Task: estimate the MACE-MPA-0 (machine-learned potential) result for CsCdI2Br (P4/mmm) (remark: doubtful: the cell and its end members may not have kept one structure).
Answer: enthalpy of mixing ΔH_mix from the Pm-3m end members CsCdBr3 and CsCdI3 4.402 meV per atom